Q: What does r2SCAN give for Be$_2$GeSiAs$_2$P$_2$ (space group P1, triclinic)?
A: The hole mass (harmonic mean over directions) is 0.275 m_e, the shear modulus (Hill average) is 67.00 GPa, the Young's modulus (Hill average) is 160.3 GPa, the energy of mixing from Be2GeSiP4 and Be2GeSiAs4 in the I-4 structure is 3.804 meV/atom, the Poisson's ratio (Hill average) is 0.196 and the longitudinal speed of sound in a polycrystal is 6.851 km/s.

Q: What does BEEF-vdW give for a (100)-oriented WCoPt$_2$ surface (space group I4/mmm, tetragonal) (film thickness 5.7 Å)?
A: The work function is 5.30 eV.

Q: What does rev-vdW-DF2 give for HfTa2Te6 (space group C2/m)?
A: The density of states within about 0.4 eV of the Fermi level is 0.534 states/eV per atom.

Task: estimate the HISS result for Pb$_3$CdSeTe$_3$ (space group Amm2, orthorhombic).
Answer: calculated smallest direct gap 1.248 eV and hole mass (harmonic mean over directions) 0.139 m_e

Q: What does PET-OMAD-S (machine-learned potential) give for PdPt3Cu2Al2 (space group Fmm2)?
A: The transverse speed of sound in a polycrystal is 2.346 km/s and the elastic Debye temperature is 328.5 K.

Task: estimate the PBEsol+D3(BJ) result for neutral $\mathrm{Vac_{Ga}}$ (site 5 of 7) in Ga$_7$NP$_2$As$_4$ (space group P1, triclinic) (28-atom host supercell, chemical potentials taken from the elemental phases) (remark: doubtful: it includes the strain energy of another functional's geometry).
Answer: formation energy 3.87 eV

Q: What does r²SCAN+D3(BJ) give for $\mathrm{Mg_{Ge}}$ in GeS$_2$ (space group P4$_2$/nmc, tetragonal) (1 of 8 replaced)?
A: The lattice constant a is 3.468 Å, the lattice constant c is 11.10 Å, the mean distance from the doped site to its 4 nearest neighbours is 2.377 Å and the change in volume per atom is 0.880 %.

Task: estimate the HSE06 result for a (10-10)-oriented Sc$_6$FeSe$_2$ surface (space group P-62m, hexagonal) (film thickness 6.3 Å).
Answer: density of states within about 0.2 eV of the Fermi level 0.732 states/eV per atom